DFT results

PBE0-D3(BJ)//ωB97X-D3(BJ) run on electron-attachment-induced CO loss from gas-phase FeBr(CO) giving FeBr⁻ (remark: not checked against measurements) finished: thermochemical threshold at 0 K = 0.15 eV
r²SCAN-D4//ωB97X-D3(BJ) run on gas-phase dissociative ionization e⁻ + nacnac → CH3NC(CH3)CHC(CH3)N⁺ (rearranged) + CH3 + 2 e⁻, parent molecule: the neutral radical of the N,N'-dimethyl-2,4-pentanediiminato ligand (remark: not checked against measurements) finished: thermochemical threshold at 0 K = 8.30 eV
B2GP-PLYP-D3(BJ)//ωB97X-D3(BJ) run on gas-phase dissociative electron attachment e⁻ + Mo(PhEt)(CO)2 → Mo(PhEt)(CO)⁻ + CO, PhEt: ethylbenzene (remark: not checked against measurements) finished: thermochemical threshold at 0 K = 1.35 eV
CCSD(T)//ωB97X-D3(BJ) run on gas-phase dissociative electron attachment e⁻ + Si(NMe2)2 → Si(NMe2) + NMe2⁻ (remark: not checked against measurements) finished: thermochemical threshold at 0 K = 3.07 eV